According to HSE06@PBE, the (11-20) wurtzite BN surface (7.7-Å-thick slab) has an ionization potential of 7.52 eV. According to HSE06@PBE, a sheet of MgO6Sn5 (Pmm2, No. 25) (1L) (remark: doubtful) has an ionization potential of 5.65 eV.